Simulation summary

| crystal | space group | functional | result |
|---|---|---|---|
| PrRuGe | P4/nmm | DFT (r2SCAN) | absorption cross section per particle volume (C_abs/V) for a small sphere immersed in water, 400 to 700 nm 15 μm²/μm³; absorption cross section per particle volume (C_abs/V) for a small sphere immersed in water, 700 to 1350 nm 6.8 μm²/μm³ |
| Ba4HfAs4 | P42/nmc | r²SCAN+rVV10 | C11 60.1 GPa; C12 35.2 GPa; C13 29.6 GPa; C33 56.7 GPa; C44 15.9 GPa; C66 30.2 GPa |
| BiTe | P-3m1, No. 164 | r²SCAN+rVV10 | CIE L* 87; color coordinate a* -1; b* value -4; metric chroma C*ab 4 |
| Rb3AlSb2 | Ibam | r²SCAN+rVV10 | CBM effective mass 0.19 mₑ |
| Ag2Al2GeO6 | C2/m, No. 12 | DFT (r2SCAN) | Ge–O nearest-neighbor distance 1.86 Å; Al–O nearest-neighbor distance 1.89 Å; Ag–O nearest-neighbor distance 2.11 Å |
| Na3CePu3S8 | R-3m | r²SCAN+rVV10 | hole effective mass in the ab plane 8.0 mₑ |
| guanine (C5H5N5O) | P21/c | r²SCAN+rVV10 | heat of formation -0.25 eV atom⁻¹ |
| AuCl5 | Cmcm, No. 63 | r²SCAN+rVV10 shifted to the HSE06 gap | calculated onset energy in excess of the band gap Eg 0.49 eV; energy at which direct absorption first reaches 10 per micrometre 3.08 eV; α_dir(589 nm) 0.58 per μm; ideal solar cell efficiency η (thickness L = 0.5 μm, direct absorption) 15.6 % |
| YSc2ZrO | P4/mmm | DFT (r2SCAN) | saturation magnetization 0.12 T; P(EF) -7 % |
| CaHf2Rh3 | P4/mmm | DFT (r2SCAN) | plasma frequency ωp 4.44 eV; Fermi velocity vF (rms) 5.27 ×10⁵ m/s; electrical resistivity times electron MFP 14.2 ×10⁻¹⁶ Ω m²; ħω_p,min 3.85 eV; maximum plasma frequency 5.44 eV; ρλ along the most favorable axis 10.1 ×10⁻¹⁶ Ω m² |
| Y8CSe4S3 | R-3m, No. 166 | DFT (r2SCAN) | ρλ product along the least favorable axis 38.1 ×10⁻¹⁶ Ω m² |
| Dy2Mn3Cu9P7 | P-6 | DFT (r2SCAN) | absorption cross section per particle volume (C_abs/V) for a small sphere immersed in water, 400 to 700 nm 12 μm²/μm³; absorption cross section per particle volume (C_abs/V) for a small sphere immersed in water, 700 to 1350 nm 3.2 μm²/μm³ |
| P | Pmna, No. 53 | r²SCAN+rVV10 | imaginary part of the interband dielectric function at 0.5 eV 3.3; imaginary part of the interband dielectric function at 0.75 eV 2.3; imaginary part of the interband dielectric function at 1 eV 1.9; imaginary part of the interband dielectric function at 1.25 eV 1.8; imaginary part of the interband dielectric function at 1.5 eV 1.7; imaginary part of the interband dielectric function at 2 eV 3.0 |
| LiCa2Br5 | Cmcm, No. 63 | r²SCAN+rVV10 shifted to the HSE06 gap | n(0) 1.72; high-frequency relative permittivity 2.95; refractive index at 589 nm 1.75; birefringence in the long-wavelength limit 0.013; optical birefringence at 589 nm 0.013; Abbe no. 34 |
| FrAsTeO6 | P312 | DFT (r2SCAN) | mean atomic volume 17.2 Å^3/atom |
| pyrochlore Tb2Ti2O7 | - | DFT (r2SCAN) | average Bader volume of Tb 13.5 Å3; average Bader volume of Ti 6.8 Å3; average Bader volume of O 12.7 Å3 |